DFT results

KYS<sub>2</sub>(0001) [R-3m]/BaO<sub>2</sub>H<sub>2</sub>(001) [P2<sub>1</sub>/c] stack by r2SCAN+rVV10 with HSE06 band edges -> valence band step from BaO<sub>2</sub>H<sub>2</sub> to KYS<sub>2</sub> 1.74 eV, conduction band step from BaO<sub>2</sub>H<sub>2</sub> to KYS<sub>2</sub> -1.48 eV
InS(010) [Pnnm]/MoTe<sub>2</sub>(0001) [P6<sub>3</sub>/mmc] stack, coincidence cell 2 by r2SCAN+rVV10 with HSE06 band edges -> valence band step from MoTe<sub>2</sub> to InS -1.48 eV, conduction band step from MoTe<sub>2</sub> to InS -0.796 eV
P63/mmc BN(0001) on P-3m1 Tm2O2S(0001) by r2SCAN+rVV10 with HSE06 band edges (remark: 4f levels left out) -> valence band step from Tm<sub>2</sub>O<sub>2</sub>S to BN -0.846 eV, conduction band step from Tm<sub>2</sub>O<sub>2</sub>S to BN 0.539 eV
Fd-3m Si(111) on R-3c InF3(0001) by r2SCAN+rVV10 with HSE06 band edges -> valence band step from InF<sub>3</sub> to Si 5.42 eV, conduction band step from InF<sub>3</sub> to Si 0.100 eV
InSb(110) [F-43m]/La<sub>2</sub>TiO<sub>5</sub>(001) [Pnma] stack by r2SCAN+rVV10 with HSE06 band edges -> valence band step from La<sub>2</sub>TiO<sub>5</sub> to InSb 2.97 eV, conduction band step from La<sub>2</sub>TiO<sub>5</sub> to InSb -2.04 eV
CuGaO<sub>2</sub>(01-12) [R-3m]/Xe(100) [Fm-3m] stack by r2SCAN+rVV10 with HSE06 band edges -> valence band step from Xe to CuGaO<sub>2</sub> 2.62 eV, conduction band step from Xe to CuGaO<sub>2</sub> -1.91 eV
P-62m NaO(10-10) on I-42d CuInS2(110) by r2SCAN+rVV10 with HSE06 band edges -> valence band step from CuInS<sub>2</sub> to NaO -1.10 eV, conduction band step from CuInS<sub>2</sub> to NaO 1.69 eV
BeSe(110) [F-43m]/TiO<sub>2</sub>(101) [I4<sub>1</sub>/amd] stack by r2SCAN+rVV10 with HSE06 band edges -> valence band step from TiO<sub>2</sub> to BeSe 2.81 eV, conduction band step from TiO<sub>2</sub> to BeSe 2.55 eV
P-31m CaSb2O6(10-12) on Fd-3m Si(100) by r2SCAN+rVV10 with HSE06 band edges -> valence band step from Si to CaSb<sub>2</sub>O<sub>6</sub> -4.29 eV, conduction band step from Si to CaSb<sub>2</sub>O<sub>6</sub> -0.604 eV
Ba<sub>3</sub>In<sub>2</sub>O<sub>6</sub>(001) [I4/mmm]/CaMg<sub>2</sub>As<sub>2</sub>(10-11) [P-3m1] stack by r2SCAN+rVV10 with HSE06 band edges -> valence band step from CaMg<sub>2</sub>As<sub>2</sub> to Ba<sub>3</sub>In<sub>2</sub>O<sub>6</sub> -2.27 eV, conduction band step from CaMg<sub>2</sub>As<sub>2</sub> to Ba<sub>3</sub>In<sub>2</sub>O<sub>6</sub> -1.99 eV
Sm<sub>2</sub>O<sub>2</sub>S(0001) [P-3m1]/MoSe<sub>2</sub>(0001) [P6<sub>3</sub>/mmc] stack by r2SCAN+rVV10 with HSE06 band edges (remark: 4f levels left out) -> valence band step from MoSe<sub>2</sub> to Sm<sub>2</sub>O<sub>2</sub>S -0.715 eV, conduction band step from MoSe<sub>2</sub> to Sm<sub>2</sub>O<sub>2</sub>S 1.82 eV
CaO(100) [Fm-3m]/Si(111) [Fd-3m] stack, coincidence cell 2 by r2SCAN+rVV10 with HSE06 band edges -> valence band step from Si to CaO -4.15 eV, conduction band step from Si to CaO 0.0461 eV
NaF(100) [Fm-3m]/WSe<sub>2</sub>(0001) [P6<sub>3</sub>/mmc] stack by r2SCAN+rVV10 with HSE06 band edges -> valence band step from WSe<sub>2</sub> to NaF -3.46 eV, conduction band step from WSe<sub>2</sub> to NaF 3.96 eV
Ag<sub>3</sub>PS<sub>4</sub>(100) [Pmn2<sub>1</sub>]/Sc<sub>2</sub>Te<sub>3</sub>(001) [Fddd] stack by r2SCAN+rVV10 with HSE06 band edges -> valence band step from Sc<sub>2</sub>Te<sub>3</sub> to Ag<sub>3</sub>PS<sub>4</sub> -2.22 eV, conduction band step from Sc<sub>2</sub>Te<sub>3</sub> to Ag<sub>3</sub>PS<sub>4</sub> -0.256 eV
ZrGeO<sub>4</sub>(001) [I4<sub>1</sub>/a]/AlInN<sub>2</sub>(010) [Pmc2<sub>1</sub>] [wurtzite (10-10)] stack by r2SCAN+rVV10 with HSE06 band edges -> valence band step from AlInN<sub>2</sub> to ZrGeO<sub>4</sub> -2.35 eV, conduction band step from AlInN<sub>2</sub> to ZrGeO<sub>4</sub> 0.956 eV
PbTe(111) [Fm-3m]/GaAs(111)A [F-43m] stack, coincidence cell 3 by r2SCAN+rVV10 with HSE06 band edges -> valence band step from GaAs to PbTe -0.109 eV, conduction band step from GaAs to PbTe -1.03 eV